* CaEu2H5Br (R3m, rhombohedral): DFT (r2SCAN) theoretical density 5.08 g/cm^3, decomposition energy (negative if stable) 41 meV atom⁻¹, cohesive energy E_c 3.10 eV atom⁻¹, density of states at the Fermi level 0.16 per eV per atom
* Fe2O2(CO3) (Cmm2, orthorhombic): DFT-PBE theoretical density 2.23 g/cm^3, decomposition energy (negative if stable) 39 meV atom⁻¹, cohesive energy E_c 5.43 eV atom⁻¹